Simulation summary

## KFeSe₂ (C2/c), neutral potassium monovacancy, cell size N_atoms = 32
RPBE results
remark: doubtful
net magnetic moment of the simulation cell (spin only): 0.092 μ_B
largest atomic spin magnetic moment: 3.119 μ_B